{"compound": "4H-SiC (0001) bearing a single OH on each uppermost Si atom", "system": "ordered monolayer of the silanetriol C7H10O3Si (O-H* + R-Si(OH)3 → O-Si(OH)2R* + H2O, R = benzyl), 4.88 molecules/nm², 2 per cell", "method": "rev-vdW-DF2", "remark": "on the hexagonally stacked one of this polytype's two terraces; the silanes aren't cross-linked", "mean number of surface anchoring bonds [per molecule]": 1, "average adsorbate–substrate bond length d(Si–O) [Å]": 1.67}
{"compound": "clean Ir(111)", "system": "ordered monolayer of the alkyne C8H6 (R-C≡CH → RCC* + ½ H2, R = phenyl), 3.93 molecules/nm², 2 per cell", "method": "rev-vdW-DF2", "mean number of surface anchoring bonds [per molecule]": 4, "average adsorbate–substrate bond length d(C–Ir) [Å]": 2.06}
{"compound": "bare rutile TiO2(110)", "system": "ordered monolayer of the carboxylic acid C7HF5O2 (R-COOH → RCOO* + H*, R = pentafluorophenyl, H* on a surface anion), 2.09 molecules/nm², 2 per cell", "method": "rev-vdW-DF2", "remark": "sensitive to the slab's thickness", "mean number of surface anchoring bonds [per molecule]": 2, "average adsorbate–substrate bond length d(O–Ti) [Å]": 2.07}
{"compound": "bare tetragonal SrTiO3(001), SrO-ended", "system": "ordered monolayer of C6H6O (R-OH → RO* + H*, R = phenyl, H* on a surface anion), 4.95 molecules/nm², 3 per cell", "method": "rev-vdW-DF2", "mean number of surface anchoring bonds [per molecule]": 2.33, "average adsorbate–substrate bond length d(O–Sr) [Å]": 2.54, "bond distance between the adsorbate C and the surface Sr [Å]": 3.19}
{"compound": "bare RuAl(110)", "system": "ordered monolayer of the thiol C7H8S (R-SH → RS* + ½ H2, R = benzyl), 3.99 molecules per nm², 2 per cell", "method": "rev-vdW-DF2", "remark": "r2SCAN+rVV10's magnetism here may be an artefact", "mean number of surface anchoring bonds [per molecule]": 2, "average adsorbate–substrate bond length d(S–Ru) [Å]": 2.33}
{"compound": "clean Ni(111)", "system": "ordered monolayer of the phosphonic acid C6H7O3P (R-PO(OH)2 → RPO3H* + ½ H2, R = phenyl), 3.21 molecules/nm², 1 per cell", "method": "rev-vdW-DF2", "mean number of surface anchoring bonds [per molecule]": 3, "average adsorbate–substrate bond length d(O–Ni) [Å]": 2.09}
{"compound": "hydroxylated α-Al2O3(0001), with 15.3 bridging OH per nm²", "system": "ordered monolayer of the aminosilane C10H12F5NSi (O-H* + R-SiMe2(NMe2) → O-SiMe2R* + HNMe2, R = pentafluorophenyl), 2.56 molecules per nm², 2 per cell", "method": "rev-vdW-DF2", "mean number of surface anchoring bonds [per molecule]": 1, "average adsorbate–substrate bond length d(Si–O) [Å]": 1.65}
{"compound": "clean Pt(111)", "system": "ordered monolayer of the carboxylic acid C3H6O2 (R-COOH → RCOO* + ½ H2, R = ethyl), 3.75 molecules/nm², 1 per cell", "method": "rev-vdW-DF2", "mean number of surface anchoring bonds [per molecule]": 2, "average adsorbate–substrate bond length d(O–Pt) [Å]": 2.12}
{"compound": "clean W(110)", "system": "ordered monolayer of C6H6O (R-OH → RO* + ½ H2, R = phenyl), 4.72 molecules/nm², 2 per cell", "method": "rev-vdW-DF2", "remark": "a ring has leant over, and binds through its carbons", "mean number of surface anchoring bonds [per molecule]": 6, "average adsorbate–substrate bond length d(O–W) [Å]": 2.00, "average adsorbate–substrate bond length d(C–W) [Å]": 2.47}
{"compound": "bare θ-TaN(0001), ending in Ta", "system": "ordered monolayer of the amine C6H7N (R-NH2 → RNH2*, R = phenyl), 3.84 molecules per nm², 2 per cell", "method": "rev-vdW-DF2", "remark": "a ring has leant over, and binds through its carbons", "mean number of surface anchoring bonds [per molecule]": 7, "average adsorbate–substrate bond length d(C–Ta) [Å]": 2.39, "average adsorbate–substrate bond length d(N–Ta) [Å]": 2.38}
{"compound": "clean NiAl(110)", "system": "ordered monolayer of the carboxylic acid C13H10O2 (R-COOH → RCOO* + ½ H2, R = biphenyl-4-yl), 4.33 molecules/nm², 2 per cell", "method": "rev-vdW-DF2", "mean number of surface anchoring bonds [per molecule]": 2, "average adsorbate–substrate bond length d(O–Al) [Å]": 1.89}
{"compound": "clean ZrN(100)", "system": "ordered monolayer of the phosphonic acid C6H7O3P (R-PO(OH)2 → RPO3H* + ½ H2, R = phenyl), 3.82 molecules/nm², 2 per cell", "method": "rev-vdW-DF2", "mean number of surface anchoring bonds [per molecule]": 2, "average adsorbate–substrate bond length d(O–Zr) [Å]": 2.21}